Compound	Space group	System	Functional	Remark	Result
Hf2Mo2C3N	Pmmm, No. 47	-	r²SCAN+SOC	-	density of states within about 0.2 eV of the Fermi energy 0.282 states/eV per atom
Cr2Co	Fd-3m, No. 227	(111) biaxial strain, ε∥ = -1.5%, ε⊥ = 0	WC	doubtful: the average over energy may be far from the value at the Fermi level itself, and can even change the other way	density of states within about 0.2 eV of the Fermi energy 1.046 states/eV per atom
CoPt8	I4/mmm, No. 139	(001) biaxial strain, ε∥ = +1.5%, ε⊥ = 0	HSE	-	density of states within about 0.2 eV of the Fermi energy 0.587 states/eV per atom; spin polarization near EF -7.70 %; largest atomic spin magnetic moment 2.542 Bohr magnetons
Hf2TiTe6	P-3m1, No. 164	-	rev-vdW-DF2	-	density of states within about 0.2 eV of the Fermi energy 0.350 states/eV per atom
AgGa2Zn5	C2/m, No. 12	in the AgGa2Al5 lattice	HSE	-	density of states within about 0.2 eV of the Fermi energy 0.270 states/eV per atom
Sc2C	R-3m, No. 166	in the Y2C lattice	MS0	-	density of states within about 0.2 eV of the Fermi energy 0.836 states/eV per atom; mean Fermi speed 1.780 10⁵ m/s
IrAl3	Pm-3n	-	SCAN	-	density of states within about 0.2 eV of the Fermi energy 0.175 states/eV per atom
TiCoAl5	P4/mmm, No. 123	-	DFT-LDA	-	density of states within about 0.2 eV of the Fermi energy 0.390 states/eV per atom
VCrB2	Amm2, No. 38	external pressure of 2.5 GPa	r²SCAN+rVV10	-	density of states within about 0.2 eV of the Fermi energy 0.512 states/eV per atom; mean Fermi speed 3.719 10⁵ m/s
half-Heusler MgPtSb	F-43m	-	PBEsol+SOC	-	density of states within about 0.2 eV of the Fermi energy 0.399 states/eV per atom; mean Fermi speed 7.687 10⁵ m/s
Sc2TiO	Cmmm, No. 65	in the Sc2ZrO lattice	HISS	-	density of states within about 0.2 eV of the Fermi energy 0.565 states/eV per atom; mean Fermi speed 4.184 10⁵ m/s
SrPt2Al	R-3m, No. 166	-	HSE12s	-	density of states within about 0.2 eV of the Fermi energy 0.335 states/eV per atom; mean Fermi speed 7.159 10⁵ m/s
SnVS3Se	P3m1, No. 156	in the SnTaS3Se lattice	LAK	-	density of states within about 0.2 eV of the Fermi energy 0.481 states/eV per atom; spin polarization near EF 82.22 %; largest atomic spin magnetic moment 1.343 Bohr magnetons
MoOBr2I2	C2/m, No. 12	(001)-plane biaxial strain: +1.5%	HSE	-	density of states within about 0.2 eV of the Fermi energy 0.100 states/eV per atom
Pt2CuAu	I4/mmm	-	HSE	-	density of states within about 0.2 eV of the Fermi energy 0.449 states/eV per atom; mean Fermi speed 6.341 10⁵ m/s
TiV2S4Se2	P-3m1	on the lattice of TiSn2S4Se2	r²SCAN+rVV10	-	density of states within about 0.2 eV of the Fermi energy 0.425 states/eV per atom; spin polarization near EF 75.79 %; largest atomic spin magnetic moment 1.452 Bohr magnetons
MgTiIrZn	F-43m, No. 216	-	MS2	-	density of states within about 0.2 eV of the Fermi energy 0.690 states/eV per atom; mean Fermi speed 3.532 10⁵ m/s
Si5C	P3m1, No. 156	(0001)-plane biaxial strain: +0.8%	GGA-PBEsol	-	density of states within about 0.2 eV of the Fermi energy 0.132 states/eV per atom; strain energy 1.189 meV atom⁻¹; ⟨σ∥⟩ (tension positive) 1.407 GPa
SrCu2Ge	R-3m, No. 166	-	N12	-	density of states within about 0.2 eV of the Fermi energy 0.309 states/eV per atom; mean Fermi speed 7.192 10⁵ m/s
Ca2Ga3Al	Cm	-	r²SCAN+SOC	-	density of states within about 0.2 eV of the Fermi energy 0.288 states/eV per atom
Zr2CoNi	P2_1/m, No. 11	(001)-plane biaxial strain: +1%	HISS	-	density of states within about 0.2 eV of the Fermi energy 0.592 states/eV per atom; strain energy 1.665 meV atom⁻¹; ⟨σ∥⟩ (tension positive) 1.698 GPa
Ga4PN2Sb	R3m, No. 160	-	GGA-PBEsol	doubtful: the cells may differ in a second way, such as a distortion that only some of them made, so their differences needn't come from the stated change	density of states within about 0.2 eV of the Fermi energy 0.206 states/eV per atom
TiPtCu	P-6m2, No. 187	-	BLYP	-	density of states within about 0.2 eV of the Fermi energy 1.057 states/eV per atom; mean Fermi speed 3.857 10⁵ m/s
SrAg2Sn3	P6/mmm, No. 191	-	GGA-PBEsol	-	density of states within about 0.2 eV of the Fermi energy 0.405 states/eV per atom; Voigt–Reuss–Hill shear modulus 11.37 GPa; Young's modulus (Voigt–Reuss–Hill average) 31.96 GPa; elastic tensor component C11 64.35 GPa; elastic tensor component C12 48.49 GPa; elastic tensor component C13 42.82 GPa
VTiSi2C4	P3m1, No. 156	in the WTiSi2C4 lattice	GGA-PBEsol	-	density of states within about 0.2 eV of the Fermi energy 0.317 states/eV per atom
BaAlGaSn2	I-4m2, No. 119	-	DFT-LDA	-	density of states within about 0.2 eV of the Fermi energy 0.438 states/eV per atom
BaCd5	P6/mmm, No. 191	in the BaAg5 lattice	GGA-PBEsol	doubtful	density of states within about 0.2 eV of the Fermi energy 0.359 states/eV per atom
ordered InAs0.4Sb0.6	R-3m, No. 166	-	GGA-PBEsol	-	density of states within about 0.2 eV of the Fermi energy 0.548 states/eV per atom; Voigt–Reuss–Hill shear modulus 22.91 GPa; Young's modulus (Voigt–Reuss–Hill average) 61.11 GPa; elastic tensor component C11 91.81 GPa; elastic tensor component C12 38.00 GPa; elastic tensor component C13 53.14 GPa
Rh5Ni	P4/mmm, No. 123	external pressure of 4 GPa	GGA-PBEsol	-	density of states within about 0.2 eV of the Fermi energy 1.420 states/eV per atom
Ti5VNiPd	Pmm2, No. 25	-	r²SCAN+SOC	-	density of states within about 0.2 eV of the Fermi energy 1.034 states/eV per atom
CaZn2P	Cm, No. 8	-	DFT-LDA	-	density of states within about 0.2 eV of the Fermi energy 0.279 states/eV per atom; mean Fermi speed 6.025 10⁵ m/s; directionally averaged bare plasma frequency 3.955 eV; product of resistivity and electron mean free path, averaged over directions 21.46 10⁻¹⁶ Ω m²
BaIn2Ga2	I4/mmm	at 6 GPa	r²SCAN	-	density of states within about 0.2 eV of the Fermi energy 0.192 states/eV per atom